- N substituting for O in a TiN(001)/monoclinic ZrO₂(010)/TiN(001) stack carrying 5.5 extra O atoms per nm², 4.6 Å from the electrode's outer plane at interface 1, in the monoclinic ZrO2, at a site bonded to 3 Zr, 9.2×10¹³ per cm²: DFT (r2SCAN) (remark: one site in one model) charge state of the defect when the electrode sets the Fermi level -1 e, number of electrons transferred from the defect to the electrode (Bader) -0.33, charge state of the N atom by Bader charge partitioning -1.61 e, shortest bond length of the N atom, to Zr 2.02 Å
- oxygen vacancy defect in a monoclinic-phase HfO₂(010) capacitor with top and bottom TiN(001) electrodes and 7.5 more oxygen atoms per nm², 7.4 Å from the electrode's outer plane at interface 1, in the monoclinic HfO2, at a site bonded to 3 Hf, 9.4×10¹³ per cm²: hybrid DFT (HSE06) (remark: one site in one model; another charge is nearly as low) charge state of the defect when the electrode sets the Fermi level 1 e, number of electrons transferred from the defect to the electrode (Bader) 0.37, smallest Hf-Hf separation across the vacancy 3.41 Å
- V_O in TiN(001)/a-Al₂O₃/TiN(001) with 5.2×10¹⁴ cm⁻² extra O, 5.9 Å from the electrode's outer plane at interface 1, in the amorphous Al2O3, at a site bonded to 3 Al, 8.6×10¹³ per cm²: DFT (r2SCAN) (remark: one site in one model) charge state of the defect when the electrode sets the Fermi level 2 e, number of electrons transferred from the defect to the electrode (Bader) 0.66, smallest Al-Al separation across the vacancy 4.17 Å
- La on Hf's site in a stack of orthorhombic Hf0.5Zr0.5O2 between TiN(111) electrodes with 5.6 more O per nm², 7.7 Å from the electrode's outer plane at interface 1, in the orthorhombic Hf0.5Zr0.5O2, at a site bonded to 7 O, 6.3×10¹³ per cm²: hybrid DFT (HSE06) (remark: one site in one model; includes a false magnetism of the electrode) charge state of the defect when the electrode sets the Fermi level -1 e, number of electrons transferred from the defect to the electrode (Bader) -0.46, shortest bond length of the La atom, to O 2.25 Å, charge state of the La atom by Bader charge partitioning 2.18 e